DFT results

compound & system & functional & remark & result \\
\hline
beryllium- and zirconium-codoped wurtzite AlN, with 16.7% and 16.7% of cation sites occupied, respectively & zero stress, single Al32Be8Zr8N48 SQS, homogeneous polarization switching via the nonpolar h-BN-like phase & DFT (PBEsol) & not checked against measurements & switching barrier 136.2 meV per formula unit; energy of the reversed state relative to the start, with the dopants left in place -3.1 meV per formula unit; spontaneous polarization (half the charge switched along c) 116.5 μC/cm² \\
ZrO2 (polar orthorhombic Pca2₁) doped with Lu on 6.25% of the cation sublattice and charge-balanced by vacancies on 1.56% of O sites & (111) film, equibiaxial strain +2%, one SQS realization (Zr30Lu2O63), lowest unconstrained path found for polarization switching in 32 f.u. & DFT (PBEsol) & not checked against measurements & switching barrier 11.6 meV per formula unit \\